Computed values

At the LAK on r2SCAN geometries level, an O atom (bonded to 3 In; 2.93 Å from the defect) at an O vacancy holding one H (charge -1; as H on metal; the missing O was bonded to 1 In, 1 Ga and 1 Zn; nearest metals Ga at 1.4 Å, In at 1.7 Å, Zn at 2.2 Å, Zn at 3.3 Å and In at 3.5 Å) in InGaZnO4 (amorphous) (remark: such values missed their lab check; a learned potential made the glass; metals trap two of the electrons, and in HSE06 such forms are almost never as stable as charge +1) shows an oxygen-17 quadrupolar coupling C_Q of 6.08 MHz.